- bare W(110) surface, reaction Ru(EtCp)2 → C14H17Ru* + H* (by C-H scission; Ru(EtCp)2 = bis(ethylcyclopentadienyl)ruthenium) at a full inhibitor layer of ethanol (bound by EtOH → C2H5O* + ½ H2; 6.7 per nm²), supercell area of 1.48 nm²: rev-vdW-DF2//r2SCAN+rVV10 (remark: not checked against measurements) ΔEr for forming the adsorbed products from the non-interacting reactants 1.45 eV
- CCHC(O)CHCC(a) → CCCHCO(a) + CHC(a) on the molybdenum (110) surface: RPBE//rev-vdW-DF2 (remark: not checked against measurements) ΔE_rxn (species adsorbed separately) -0.52 eV